Crystal  Symmetry  Case  Method  Remark  Result
Au<sub>2</sub>Ga<sub>2</sub>S<sub>3</sub>Se  R3m, #160  -  LDA  -  density of states within about 0.2 eV of the Fermi energy 0.392 states/eV per atom
GeSbSe3  R3m  -  rVV10  -  density of states within about 0.2 eV of the Fermi energy 0.655 states/eV per atom; elastic stiffness constant C<sub>11</sub> 63.70 GPa; elastic stiffness constant C<sub>12</sub> 39.75 GPa; elastic stiffness constant C<sub>13</sub> 26.52 GPa; elastic stiffness constant C<sub>33</sub> 39.83 GPa; elastic stiffness constant C<sub>44</sub> -2.64 GPa
TiIn  Pmma, #51  fixed TiAl cell  LDA  -  density of states within about 0.2 eV of the Fermi energy 0.991 states/eV per atom; mean Fermi velocity ⟨v<sub>F</sub>⟩ 2.267 10⁵ m/s
CaTiN<sub>2</sub>  R-3m, #166  -  LDA  -  density of states within about 0.2 eV of the Fermi energy 0.035 states/eV per atom
Cu3PS4  P-43m  -  BLYP  -  density of states within about 0.2 eV of the Fermi energy 0.288 states/eV per atom; VRH shear modulus G 28.68 GPa; Young's modulus (Voigt–Reuss–Hill average) 74.37 GPa; elastic stiffness constant C<sub>11</sub> 85.73 GPa; elastic stiffness constant C<sub>12</sub> 48.55 GPa; elastic stiffness constant C<sub>44</sub> 38.35 GPa
Pt<sub>8</sub>Ga  I4/mmm, #139  -  LDA  -  density of states within about 0.2 eV of the Fermi energy 0.982 states/eV per atom
MgIn<sub>8</sub>  I4/mmm, #139  -  PBEsol  doubtful  density of states within about 0.2 eV of the Fermi energy 0.397 states/eV per atom
La<sub>3</sub>AlO  Pm-3m, #221  -  r²SCAN-L  -  density of states within about 0.2 eV of the Fermi energy 0.596 states/eV per atom
Hf3WC4  Pm-3m  -  WC  -  density of states within about 0.2 eV of the Fermi energy 0.302 states/eV per atom
PtNiS<sub>4</sub>  P2/m, #10  -  r²SCAN+D3(BJ)  -  density of states within about 0.2 eV of the Fermi energy 0.254 states/eV per atom
Y<sub>3</sub>GaO  Pm-3m, #221  -  optB86b-vdW  -  density of states within about 0.2 eV of the Fermi energy 0.543 states/eV per atom
NbTi<sub>2</sub>  Fd-3m, #227  -  PBEsol  doubtful: two programs disagree under PBEsol  density of states within about 0.2 eV of the Fermi energy 1.983 states/eV per atom
MoNiSn  P63/mmc  on the lattice of NbNiSn  HSE06  -  density of states within about 0.2 eV of the Fermi energy 0.296 states/eV per atom; spin polarization P close to the Fermi level -4.85 %; largest atomic spin magnetic moment 1.262 μ_B
Ti3Te  Pm-3m  -  optB88-vdW  -  density of states within about 0.2 eV of the Fermi energy 1.433 states/eV per atom
Y2PtCu  Amm2  -  r²SCAN+SOC  -  density of states within about 0.2 eV of the Fermi energy 0.604 states/eV per atom; mean Fermi velocity ⟨v<sub>F</sub>⟩ 4.205 10⁵ m/s
L12 Ni<sub>3</sub>Sn  Pm-3m, #221  -  r²SCAN+SOC  -  density of states within about 0.2 eV of the Fermi energy 0.668 states/eV per atom; mean Fermi velocity ⟨v<sub>F</sub>⟩ 1.482 10⁵ m/s